{"formula": "C_Si near the SiO₂/4H-SiC heterointerface, model 3 with both polar faces", "case": "0.8 Å into 4H-SiC from interface 1, the Si face (0001) against SiO₂, site bonded to 3 C + 1 O", "xc": "r²SCAN", "remark": "one site in one model; one charge is only metastable; its rebonding leaves an atom further out short of a bond; the same calculation in HSE06 missed its lab check", "(+2/+1) charge transition level above the VBM of 4H-SiC [eV]": -0.33, "(+2/0) charge transition level above the VBM of 4H-SiC [eV]": -0.31}